DFT (r2SCAN) predicts that ordered Ta0.5Nb0.5N (P3m1) (remark: doubtful: it includes the strain energy of another functional's geometry) has a formation energy of -0.9 eV/atom.
DFT (r2SCAN) predicts that K3ScCl6 (Fm-3m) has a formation energy of -2.3 eV/atom.
DFT (PBE) gives Mn5O8 (C2/m) a formation energy of -1.8 eV/atom.
DFT-LDA gives WMoP2Cl2 (P-6m2) (remark: doubtful: it includes the strain energy of another functional's geometry) a formation energy of -0.3 eV/atom.
AM05 gives stishovite (silica) (remark: doubtful: it includes the strain energy of another functional's geometry) a formation energy of -2.7 eV/atom. In the lab, SiO2 (P42/mnm) shows a formation enthalpy of -874.4 kJ/mol (stishovite, 298 K).
r2SCAN+rVV10 gives Li4CaCdSn2 (R-3m) (remark: doubtful: it includes the strain energy of another functional's geometry) a formation energy of -0.4 eV/atom.
WC predicts that LaYSc2O6 (Pm) (remark: doubtful: it includes the strain energy of another functional's geometry) has a formation energy of -3.6 eV/atom.
WC predicts that PbSnP2 (P-6m2) (remark: doubtful: it includes the strain energy of another functional's geometry) has a formation energy of 0.2 eV/atom.
vdW-DF gives Ta3Mo3N4 (P4mm) (remark: doubtful: it includes the strain energy of another functional's geometry) a formation energy of -0.8 eV/atom.
LAK predicts that YLaAl2O6 (R3) (remark: doubtful: it includes the strain energy of another functional's geometry) has a formation energy of -3.4 eV/atom.
PET-OMat-S (machine-learned potential) predicts that Mo4AlSe8 (F-43m) (started as F-43m) has a formation energy of -0.7 eV/atom.
PBE+U predicts that CaVF5 (C2/c) has a formation energy of -3.7 eV/atom.
PW91 gives B6As (boron subarsenide) (R-3m) (remark: doubtful: it includes the strain energy of another functional's geometry) a formation energy of -0.2 eV/atom.
PW91 predicts that CoAuGa2Al2 (R-3m) (remark: doubtful: it includes the strain energy of another functional's geometry) has a formation energy of -0.3 eV/atom.
DFT (PBE) predicts that ordered Sn0.5Ge0.5N (Ima2) (remark: doubtful: it includes the strain energy of another functional's geometry) has a formation energy of 0.1 eV/atom.
DFT (PBE) gives a two-dimensional structure of ordered NbSe1.5S0.5 a formation energy of -0.9 eV/atom.
DFT (r2SCAN) gives BaPbCrNbO6 (F-43m) (remark: doubtful: it includes the strain energy of another functional's geometry) a formation energy of -2.6 eV/atom.
PBE+D3(BJ) predicts that TaInF5 (Immm) has a formation energy of -2.1 eV/atom.
PET-OMat-S (machine-learned potential) predicts that Pt3RuSiGe3 (Pm) has a formation energy of -0.5 eV/atom.
PW91 predicts that Pb2ScBiO6 (P4/mmm) (remark: doubtful: it includes the strain energy of another functional's geometry) has a formation energy of -1.5 eV/atom.
MACE-MPA-0 (machine-learned potential) predicts that MoFeCo3Cu3 (P-4m2) has a formation energy of 0.2 eV/atom.
PET-OMAD-S (machine-learned potential) predicts that Ge2SbInTe5 (P3m1) (remark: doubtful: it includes the strain energy of another functional's geometry) has a formation energy of -0.1 eV/atom.
LAK gives akimotoite (MgSiO3) (R-3) (remark: doubtful: it includes the strain energy of another functional's geometry) a formation energy of -3.0 eV/atom. Experimentally, it has a formation enthalpy of -1490 kJ/mol, or -3.0875 eV/atom (ilmenite, 298 K).
DFT (r2SCAN) gives Ga3N2Sb (P3m1) (remark: doubtful: it includes the strain energy of another functional's geometry) a formation energy of -0.3 eV/atom.
MACE-MPA-0 (machine-learned potential) gives GeTeSe4 (Cmmm) a formation energy of 0.1 eV/atom.
PBE+D3(BJ) predicts that ordered Zn0.5Cd0.5Te (P-4m2) has a formation energy of -0.3 eV/atom.
DFT (PBE) predicts that BaLa2ZrO6 (P21/c) (remark: doubtful: it includes the strain energy of another functional's geometry) has a formation energy of -3.2 eV/atom.
DFT (r2SCAN) gives Hf3NbO8 (P-4m2) a formation energy of -3.6 eV/atom.
PET-OMat-S (machine-learned potential) predicts that Cd5Be2S7 (R3m) has a formation energy of -0.6 eV/atom.
PET-OMat-S (machine-learned potential) predicts that MnCoSi (P6_3/mmc) has a formation energy of -0.4 eV/atom.
DFT (PBEsol) predicts that ordered Hf0.5Ti0.5Se2 (I-4m2) (remark: doubtful: it includes the strain energy of another functional's geometry) has a formation energy of -1.0 eV/atom.
SevenNet-0+D3(BJ) (machine-learned potential) gives Al2InN3 (Immm) a formation energy of -0.7 eV/atom.